Simulation summary

Calculations on Ag2MnCr2S6 (C2/m) (at 300 K) with r²SCAN yield a median mean free path Λ of thermal energy carriers of 17 nm, a median phonon group velocity (heat-carrying modes) of 2.9 km/s and a median relaxation time of heat-carrying phonons of 5.8 ps.